adsorbate-free Cu(100), band of the antisymmetric Cu-N stretch of N bonded to two C and two Cu (mixed with the skeletal bend at N bonded to two C and two Cu; one mode per cell) at the reacting site after the step SiMe3(NMe2) → SiMe3* + NMe2*, A_cell = 1.0 nm² / r²SCAN+rVV10 (remark: not checked against measurements; the product may have lower forms) / IR band intensity per simulation cell (electric field along the surface normal) 0.0 km/mol
bare Ru(0001), band of the skeletal bend at N bonded to two C, Hf and Ru (the lower in wavenumber of 2 such; one mode per cell) at the reacting site after the step Hf(NMe2)4 → Hf(NMe2)3* + NMe2*, 1.0 nm² cell / DFT (PBEsol) (remark: not checked against measurements; the product may have lower forms) / IR band intensity per simulation cell (electric field along the surface normal) 0.4 km/mol
β-Si3N4(0001) covered with NH2 (6.0 nm⁻²) and NH (6.0 nm⁻²), band of the C-C stretch of CH3 bonded to C (mixed with the rock of CH3 bonded to C; the higher in wavenumber of 2 such; 2 modes per cell) at the reacting site after the step N-H* + Hf(NEtMe)4 → N-Hf(NEtMe)3* + HNEtMe, A_cell = 1.5 nm² / DFT (PBEsol) (remark: not checked against measurements; the product may have lower forms) / IR band intensity per simulation cell (electric field along the surface normal) 1.1 km/mol
amorphous SiO2 with a surface OH density of 4.1 nm⁻², band of the O-H stretch of hydrogen-bonded OH bonded to Hf and Si (one mode per cell) at the reacting site before the step O-H* + O-HfBr3* → (O)2HfBr2* + HBr (earlier: HfBr4 binds at O-H and loses Br as HBr), A_cell = 1.5 nm² / DFT (PBEsol) (remark: not checked against measurements; one small patch, and a learned potential made the glass) / IR band intensity per simulation cell (electric field along the surface normal) 52 km/mol
otherwise H-covered Si(110), band of the scissor of SiH2 bonded to two Si (one mode per cell) at the reacting site before the step Si2H5* → SiH* + SiH4(g) (at two bonded surface atoms (Si-Si2H5 and Si-H)), 1.3 nm² cell / r²SCAN+rVV10 (remark: not checked against measurements) / IR band intensity per simulation cell (electric field along the surface normal) 6.0 km/mol
amorphous InGaZnO4 with a surface OH density of 6.9 nm⁻², band of the O-H stretch of OH bonded to two Zn (one mode per cell) at the reacting site before the step O-H* + TiCl4 → O-TiCl3* + HCl, A_cell = 1.2 nm² / DFT (PBEsol) (remark: not checked against measurements; one small patch, and a learned potential made the glass; rough, from few k-points) / in-plane IR intensity per cell (x + y) 98 km/mol
zincblende ZnS(110) surface with one H2S adsorbed per surface Zn atom and 1/3 of the molecules dissociated to SH + H, band of the S-H stretch of weakly hydrogen-bonded SH2 bonded to Zn (the 2nd highest in wavenumber of 4 such; one mode per cell), A_cell = 1.2 nm² / r²SCAN+rVV10 (remark: not checked against measurements) / IR band intensity per simulation cell (electric field along the surface normal) 0.6 km/mol
hydroxylated monoclinic HfO2(-111), with 2.3 terminal OH and 2.3 bridging OH per nm², band of the bend of OH bonded to two Hf (the 3rd highest in wavenumber of 5 such; 2 modes per cell) at the reacting site after the step O-H* + TiCl4 → O-TiCl3* + HCl, 1.3 nm² cell / DFT (PBEsol) (remark: not checked against measurements; the product may have lower forms) / IR band intensity per simulation cell (electric field along the surface normal) 13 km/mol
hydroxylated α-Al2O3(0001) surface with 15.3 bridging OH groups per nm², band of the skeletal bend at C bonded to three C and Ru (the lower in wavenumber of 2 such; one mode per cell) at the reacting site after the step Ru(dmbd)(CO)3 → Ru(dmbd)(CO)2* + CO (dmbd = 2,3-dimethylbutadiene), A_cell = 1.4 nm² / r²SCAN+rVV10 (remark: not checked against measurements; the product may have lower forms) / IR band intensity per simulation cell (electric field along the surface normal) 2.0 km/mol
AlN(10-10) slab with a single H adsorbed on every top-layer N and a single NH2 on every top-layer Al, band of the Al-N stretch of NH bonded to Al and Hf (mixed with the Hf-N stretch of NH bonded to Al and Hf; wag of NH2 bonded to Al and Hf; one mode per cell) at the reacting site after the step N-H* + HfCl4 → N-HfCl3* + HCl, A_cell = 0.9 nm² / HSE06-D3(BJ) (remark: not checked against measurements; this method's intensities are noisy here, and weak ones by twofold or more; the product may have lower forms) / IR band intensity per simulation cell (electric field along the surface normal) 54 km/mol
adsorbate-free Mo(110), band of the in-plane vibration of H bonded to three Mo (mixed with the up-and-down vibration of H bonded to three Mo; the 2nd highest in wavenumber of 3 such; one mode per cell) at the reacting site after the step SiH3* → SiH2* + H* (earlier: SiH4 dissociates at its bond to H), A_cell = 1.1 nm² / r²SCAN+rVV10 (remark: not checked against measurements; the product may have lower forms) / IR band intensity per simulation cell (electric field along the surface normal) 0.0 km/mol
pristine GaN(10-10), band of the antisymmetric Ga-N stretch of N bonded to three Ga and Si (mixed with the Ga-N stretch of N bonded to two C and Ga; the lower in wavenumber of 2 such; one mode per cell) at the reacting site after the step SiMe3(NMe2) → SiMe3* + NMe2*, A_cell = 1.0 nm² / r²SCAN+rVV10 (remark: not checked against measurements; the product may have lower forms) / IR band intensity per simulation cell (electric field along the surface normal) 1.5 km/mol